First-principles data

Calculations on Cl diffusion along the Σ5 (210)[001] symmetric tilt grain boundary in fcc Ir with DFT-r2SCAN (remark: this method missed its lab check) yield a migration barrier of the pair of substitutional Cl and a vacancy on Ir sites (along [001]) of 2.11 eV, a migration barrier of the pair of substitutional Cl and a vacancy on Ir sites (along [1-20]) of 2.63 eV, a migration barrier of the Cl interstitial or interstitialcy (along [001]) of 0.88 eV and a migration barrier of the Cl interstitial or interstitialcy (along [1-20]) of 1.44 eV.